Calculated properties

* layered hexagonal (held flat) AlN with Sr on 4.17% of the cation sites and Hf on 4.17% of the cation sites, stress-free, one quasi-random Al44Sr2Hf2N48 cell: DFT-LDA (remark: not checked against measurements) relative energy (wurtzite phase = 0) 195.0 meV per formula unit
* H + Al(C2H5)3 → H2 + Al(C2H4)(C2H5)2 (abstraction, gas phase): CCSD(T)//ωB97X-D3(BJ) (remark: the same calculation in ωB97M-V missed its lab check on activation energies) ΔH‡ (298 K, doublet path, vs. separated reactants) 12.9 kJ mol⁻¹
* amorphous In-Ga oxide (In:Ga = 1:5), O atom (neighbours Ga at 1.86 Å (which has 4 O), Ga at 1.90 Å (4 O), Ga at 1.92 Å (4 O); 3.82 Å from the defect) at an O vacancy (charge +2; the missing O was bonded to 1 In and 2 Ga; nearest metals In at 1.9 Å, Ga at 2.0 Å, Ga at 2.6 Å, Ga at 2.7 Å and In at 3.3 Å): LAK on r2SCAN geometries (remark: such values missed their lab check; a learned potential made the glass; includes a lasting rearrangement of the glass) NQCC C_Q for ¹⁷O 4.80 MHz, quadrupolar asymmetry parameter ηQ 0.52
* CH2OH on the (111) face of iridium precovered by N,N′-dimethylacetamidinate at 2.5 per nm², 1.61 nm² cell, Me-amd: N,N'-dimethylacetamidinate: rev-vdW-DF2 net adsorbate charge (Bader partitioning of the electron density) -0.16 e, work function change upon adsorption, ΔΦ -0.09 eV, highest harmonic wavenumber of the adsorbate 3410 cm⁻¹
* the gas-phase dissociative ionization e⁻ + Si(OMe)3(dmae) → Si(OMe)3 + dmae⁺ (rearranged) + 2 e⁻, dmae: 2-dimethylaminoethoxo: ωB97M-V//ωB97X-D3(BJ) (remark: not checked against measurements) minimum energy thermochemically required for the reaction at 0 K 10.10 eV
* CHCHCCHCCHCH on η2-CuAl(001) with mixed Al/Cu termination (cell axes ordered b < c < a): rev-vdW-DF2 net adsorbate charge (Bader partitioning of the electron density) -3.17 e, ΔΦ_ads at an area of 1.23 nm² per adsorbate -0.11 eV, highest harmonic wavenumber of the adsorbate 2988 cm⁻¹
* β-trisilicon tetranitride in P63/m, no. 176, Al incorporated on the Si sublattice paired with Al incorporated on the Si sublattice, charge -1, spin 1/2, about Cs symmetry, nucleus: Al with 4 N at 1.81 to 1.87 Å, part of the defect, 1.87 Å from the atom with the most spin, mean of 2 alike: hybrid DFT (HSE06) e²qQ/h of ²⁷Al 4.85 MHz, electric field gradient asymmetry parameter 0.73, atomic spin population (Voronoi partitioning) 0.000 electrons, integrated s spin density inside the atomic PAW sphere -0.003 electrons, p contribution to the site's PAW-sphere spin magnetisation -0.005 electrons, integrated d spin density inside the atomic PAW sphere 0.003 electrons
* disilicon dinitride oxide (Si2N2O) in Cmc21, no. 36, Sc incorporated on the Si sublattice, charge 0, spin 1/2, about C1 symmetry, nucleus: O with 2 Si at 1.62 to 1.64 Å, 2.7 Å from the atom with the most spin: hybrid DFT (HSE06) p contribution to the site's PAW-sphere spin magnetisation 0.025 electrons